* K3Au3Sb2 (R-3m), Au vacancy: hybrid DFT (HSE06) (remark: further charges may be stable) (−1/+1) thermodynamic transition level above the valence band edge 0.73 eV, (−1/+1) thermodynamic transition level below the conduction band edge 0.66 eV
* AgIn3Sb2Te2 (100) surface (P-4m2), In2SbTe termination above AgInSbTe: r2SCAN+rVV10 WF 3.94 eV
* Bi12TiO20 (I23), O vacancy, site 8c at 0.4 0.4 0.4: DD-RSH-CAM (remark: further charges may be stable) (0/+2) thermodynamic transition level above the valence band edge 3.78 eV, (0/+2) thermodynamic transition level below the conduction band edge 0.39 eV
* β-carborundum, chlorine substituting for carbon, in the growth limit that most favours this defect: r2SCAN with HSE06 band edges (remark: further charges may be stable) formation energy (charge +3, Fermi level at VBM) 1.20 eV, formation energy (charge +2, Fermi level at VBM) 2.65 eV, formation energy (charge +1, Fermi level at VBM) 4.45 eV, formation energy (charge 0, Fermi level at VBM) 6.64 eV